MACE-MPA-0 (machine-learned potential) run on CuIr2Ta (I4/mmm), neutral iridium vacancy (V_Ir), 32-atom cell, chemical potentials of the pure elements finished: E_form = 2.2 eV